Calculated properties

formula  space group  system  theory  remark  calculated bandgap [eV]  lab value
TiNbSe2Te2  P3m1  -  HISS  -  0.00  -
CdGeCl4  C2/m  -  HSE  -  3.97  -
CoAl2SO8  Cmmm  +1.6% biaxial strain in the (001) plane  GGA-PBEsol  -  0.00  -
Co7Ni5  Pmm2  +3% uniaxial strain along [001]  r²SCAN  -  0.00  -
SnSb3  R-3m  -  GGA-PBEsol  -  0.00  -
C2P2O6S2  C2/c  at 6 GPa  HLE17  -  2.24  -
ordered In0.125Sc0.875N  R-3m  -  HSE  -  1.20  -
CrAu2  Pnma  at 6 GPa  r²SCAN  -  0.00  -
In2AlNAs2  Imm2  -  GGA-PBEsol  -  0.00  -
ordered Cd0.75Zn0.25S0.25Se0.75  P3m1  -  PBE0-1/3  -  2.80  -
C14 TaCo2  -  -  mBEEF  -  0.00  -
Ba2AuCuAs2  P-6m2  at 8 GPa  HSE03  -  0.00  -
Fe2PdAl2B2  Cmmm  -1.6% biaxial strain in the (001) plane  HSE  -  0.00  -
SrZn2Sn2  P21/m  -  LDA  -  0.00  -
Zr6CuTe2  P-62m  -  r²SCAN+SOC  -  0.00  -
C8H16N2O8S2  P-1  at 1.5 GPa  r²SCAN+D3(BJ)  -  3.54  -
Ge3S2Te4  P3m1  -  r²SCAN+rVV10  -  0.00  -
MnCuCo4Sn2  P4/mmm  +1.5% biaxial strain in the (001) plane  HSE  doubtful: it relaxed to a cell whose proportions differ from the given one's by over 8%  0.00  -
SnO  Pmn2_1  -0.5% biaxial strain in the (100) plane  r²SCAN+rVV10  -  1.60  unstrained SnO (P4/nmm): band gap 0.7 eV
ordered Zr0.5Ti0.5S1.75Se0.25  Cm  at 4 GPa  MS0  -  0.00  -
NiAgIr6  P4/mmm  on the lattice of PtAgIr6  HSE12s  -  0.00  -
In4Al2N3Sb3  P3m1  at 1 GPa  SCAN  -  0.00  -
CrFCl2  Immm  -  DD-r²SCANH  -  4.27  -
CaFeRhP2  I-4m2  -  GGA-PBEsol  -  0.00  -